Within r2SCAN meta-GGA, an In atom (bonded to 5 O; 2.98 Å from the defect) at interstitial H (charge -1; as H on metal; nearest metals In at 1.8 Å, Zn at 2.2 Å, Zn at 2.5 Å, In at 2.7 Å and In at 3.0 Å) in amorphous InZnO_x (In/Zn = 2/1) (remark: not checked against measurements; a learned potential made the glass; usually not the lowest form at this charge; includes a lasting rearrangement of the glass; without the cell's charged background, about 0.2 eV higher per unit of positive charge; with the core hole its sign may differ) is found to have an initial-state In 1s binding-energy shift (relative to its element's mean in the defect-free film) of -0.17 eV and an initial-state In 1s binding-energy shift (relative to the same atom without the defect) of -0.12 eV.
The reaction Nb-O + NH3 → Nb-NH2 + H-O of one molecule with one Nb-O bond in amorphous Nb2O5 (at one 2.05 Å bond picked as typical, with the attacked Nb bonded to 7 O, and the leaving O to 2 Nb at an angle of 110° to the bond) was studied in r2SCAN+rVV10 (remark: this method missed its lab check on reaction energies; a learned potential made the glass; other bonds change too; the search is unsure in glasses with a metal; the attacked bond doesn't fully break), where its reaction energy (from the free gas and the empty glass, negative if favourable) equals 0.17 eV.
The vacancy–lithium complex (V_Si–Liᵢ) in diamond cubic Si (charge q = +1, electron spin 1, symmetry ≈ C_3v) was studied in HSE06 hybrid DFT (remark: such values missed their lab check; not corrected for spin contamination), where its zero-field splitting D (spin-spin part only) equals 1676 MHz and its size of the zero-field splitting E (spin-spin part only) equals 0.00 MHz.
Within r2SCAN+rVV10, a bilayer of α-In2Se3-type Al2Te3 (fourfold side down) with its upper layer shifted 5/12 of the cell's long diagonal from AbBcA AcCbA stacking (sites lettered from the bottom, anions in capitals, AbBcA BaAcB is at 1/3) (remark: not checked against measurements; rough, as the gap is nearly or fully closed) is found to have an energy relative to AbBcA BaAcB stacking of 9.39 meV per unit cell, an interlayer spacing between the facing atomic planes of 3.631 Å and an electrostatic potential step (vacuum above minus below) of -2528.5 mV.
Within binary-encounter-Bethe (BEB) theory on Hartree-Fock orbitals with an ωB97M-V threshold, gaseous ZnEt(OMe) (name: ethyl(methoxo)zinc) (remark: this method missed its lab check) is found to have a peak total electron-impact ionization cross section of 12.8 Å².
An O atom (bonded to 1 Ga and 2 Zn; 3.05 Å from the defect) at interstitial H (charge -1; as a hydroxyl; nearest metals Zn at 2.4 Å, Zn at 2.5 Å, Ga at 2.6 Å, Zn at 2.7 Å and Ga at 2.9 Å) in amorphous GaZnO_x (Ga/Zn = 1/1) was studied in r2SCAN meta-GGA (remark: not checked against measurements; a learned potential made the glass; metals trap two of the electrons; without the cell's charged background, about 0.2 eV higher per unit of positive charge; with the core hole its sign may differ), where its initial-state O 1s binding-energy shift (relative to its element's mean in the defect-free film) equals -0.19 eV and its initial-state O 1s binding-energy shift (relative to the same atom without the defect) equals 0.10 eV.
The zinc–vacancy complex (Zn_Al–V_N) in wurtzite AlN (spin-1/2 center with charge +1, near-Cs symmetry) was studied in HSE06 hybrid DFT, where its net spin on all the Al atoms equals 0.59 electrons, its net spin on all the N atoms equals 0.28 electrons and its net spin on all the Zn atoms equals 0.12 electrons.
Within LAK on r2SCAN geometries, an O atom (bonded to 2 In and 2 Zn; 2.86 Å from the defect) at interstitial H (charge +1; as a hydroxyl; nearest metals Zn at 2.3 Å, Zn at 2.4 Å, In at 2.5 Å, In at 2.7 Å and Zn at 2.9 Å) in amorphous InZnO_x (In/Zn = 1/5) (remark: such values missed their lab check; a learned potential made the glass) is found to have a quadrupole coupling C_Q of ¹⁷O of 4.17 MHz.
Within DD-PBE0 on HSE06 geometries, the beryllium–phosphorus complex (Be_Si–P_C) in 4H-SiC in #186 (4H polytype, charge 0, spin 1/2, on the hexagonal site of Si and the quasi-cubic site of C, about C1 symmetry, nucleus: P with 1 Be at 2.12 Å and 3 Si at 2.16 to 2.17 Å, part of the defect and with the most spin) is found to have a net spin on the atom (in its Voronoi cell) of 0.231 electrons.
The reaction GaMe3 → GaMe2* + Me* (dissociative adsorption) on bare α-quartz SiO2(0001), closed by siloxane bridges (1.44 nm² cell) was studied in rev-vdW-DF2//r2SCAN+rVV10 (remark: not checked against measurements; another bond may react more easily; may be largely strain), where its reaction energy (from the separated reactants to the product) equals 2.18 eV.
Within DFT-LDA, ZrO₂ in the tetragonal P42/nmc phase with 12.5% scandium and 6.25% tungsten substitution on the cation sublattice (fully relaxed, single Zr₂₆Sc₄W₂O₆₄ SQS) (remark: not checked against measurements) is found to have a shortest edge of the pseudocubic cell of 5.020 Å, a middle edge of the pseudocubic cell of 5.041 Å and a longest edge of the pseudocubic cell of 5.110 Å.
Within r2SCAN-D4/SMD//B3LYP-D4 with 12 explicit outer waters, the aqueous half-reaction [Ir(NH3)2(H2O)4]⁴⁺ + e⁻ ⇌ [Ir(NH3)2(H2O)4]³⁺ (remark: the method's mean absolute error on like measurements is 0.30 V; a species often fell apart among outer waters) is found to have a standard reduction potential vs SHE of 1.54 V.
the product complex of the gas-phase ligand exchange Ni(acac)2 + AlI3 → Ni(acac)I + Al(acac)I2 (triplet; acac: acetylacetonate) was studied in ωB97X-D3(BJ), where its Ni-O distance (bond that the reaction breaks) equals 1.98 Å, its Ni-O Mayer bond order (bond that the reaction breaks) equals 0.71, its Al-I distance (bond that the reaction breaks) equals 4.04 Å, its Al-I Mayer bond order (bond that the reaction breaks) equals 0.06, its Ni-I distance (bond that the reaction forms) equals 2.54 Å and its Ni-I Mayer bond order (bond that the reaction forms) equals 0.83.
Within LAK on r2SCAN geometries, InSb (F-43m) at a substitutional S doping level of 4.5×10²⁰ cm⁻³ (Sb-site dopant fraction x = 3.12%) (ordered neutral dopants, r2SCAN+rVV10 lattice parameters of the pristine host, spin-orbit coupling neglected) (remark: the same calculation in HSE06 missed its lab check; the sampled k-points may miss some valleys) is found to have a rise of the absorption edge (undoped host with as many electrons in jellium) of 0.930 eV, an optical effective mass (undoped host with as many electrons in jellium) of 0.185 m_e and a unscreened plasma energy (undoped host with as many electrons in jellium) of 1.83 eV.
Within r2SCAN meta-GGA, diffusion of the pair of substitutional P and a vacancy on Ti sites along the (113) twin boundary in C54 TiSi2 (with a the shortest axis and c the longest) (remark: not checked against measurements; the defect's lowest form includes an antisite, and might come apart) is found to have a segregation energy from the same defect in bulk TiSi2 (negative if bound) of -4.57 eV.
gaseous SiCl3(OtBu) (name: (tert-butoxy)trichlorosilane) was studied in binary-encounter-Bethe (BEB) theory on G0W0 levels//ωB97X-D3(BJ) (remark: not checked against measurements), where its electron energy at the peak of the ionization cross section equals 74 eV.
Within r2SCAN meta-GGA, a freestanding 1.28 nm (001) film of rhodium silicide (RhSi) in #62 (16 atomic layers, Si termination top and bottom, bulk-truncated d12(Si–Rh) = 0.93 Å) (remark: this method missed its lab check on elements' work functions) is found to have a work function of 4.80 eV.
Within HSE06 hybrid DFT, a vacancy on the hafnium sublattice (V_Hf) in hafnium zirconium oxide (HfZrO₄) in #7 (total magnetization (μB): 1 for q = -3, 0 for q = -4) (remark: one charge is never the lowest (negative U); the carrier changes its orbital on the way; the host also self-traps holes; from an extrapolated curve; such barriers missed their lab check, and real ones can be far lower) is found to have a classical capture barrier from the configuration-coordinate curves (hole capture at charge -4) of 0.01 eV.
The carbon–calcium complex (C_Al–Ca_Al) in alpha-Al₂O₃ in #167 (charge -3, spin 1/2, about C1 symmetry, nucleus: O with 1 C at 1.46 Å and 3 Al at 1.88 to 2.07 Å, 1.46 Å from the atom with the most spin) was studied in HSE06 hybrid DFT, where its net p spin on the atom (in its PAW sphere) equals 0.026 electrons.
Within BEEF-vdW on rev-vdW-DF2 geometries, an ordered monolayer of the thiol C11H25NS (R-SH → RS* + H*, R = 11-aminoundecyl, H* on a surface anion) on adsorbate-free rutile-type SnO₂(110) (remark: this kind of calculation missed its lab check; sensitive to the slab's thickness) is found to have a packing density with the lowest energy per molecule (out of 2.33, 3.11 and 4.66) of 2.33 molecules/nm².
A C atom (in C2H5Ga; bonded to 2 H, C and Ga) of reacted GaEt3 (split into C2H5Ga (on Pd) and 2 × C2H5 (on Pd)) on clean Pd(111) surface (θ = 0.95 nm⁻²) was studied in r2SCAN+rVV10 (remark: other products may be lower), where its bond length C-H equals 1.09 Å, its bond length C-C equals 1.53 Å, its bond length C-Ga equals 1.97 Å and its height above the adsorbate-free surface's top heavy atom equals 3.8 Å.
The zinc–vacancy complex (Zn_Ga–V_As) in zincblende GaAs (total magnetization (μB): 1 for q = -1, 0 for q = -2) was studied in r2SCAN meta-GGA (remark: one charge is never the lowest (negative U); such energies were too low in their lab check), where its vertical photoionization energy (electron release from charge -2) equals 0.45 eV and its vertical emission energy if radiative (hole capture at charge -2) equals 0.51 eV.
An N atom (bonded to 2 C and Si, and to Hf of the surface) of intact adsorbed SiMe3(NMe2) on pristine monoclinic HfO₂(001) (θ = 0.95 nm⁻²) was studied in PBEsol ΔSCF on r2SCAN+rVV10 geometries (remark: its lab check passed, but had no case like this; the surface is metastable, as it has a lower form; a bond of the surface opens), where its core-level N 1s binding energy (from the vacuum level of the adsorbate-free surface, calibrated to one measured line) equals 405.11 eV.
An In atom (with a share of the trapped electrons; neighbours O at 2.25, 2.30, 2.31, 2.34 and 2.44 Å; nearest metal In at 3.09 Å; 3.0 Å from the defect) at interstitial H (charge -1; as a hydroxyl; nearest metals Ga at 2.5 Å, In at 2.7 Å, In at 2.9 Å, In at 2.9 Å and In at 3.0 Å) in amorphous In-Ga-Zn-O (In:Ga:Zn = 3:2:1) was studied in r2SCAN ΔSCF (remark: not checked against measurements; a learned potential made the glass; it may ionize in a larger cell; metals trap two of the electrons, and in HSE06 such forms are almost never as stable as charge +1; includes a lasting rearrangement of the glass; without the cell's charged background, about 0.2 eV higher per unit of positive charge), where its core-level In 3d binding-energy shift (relative to its element's mean in the defect-free film) equals -0.29 eV.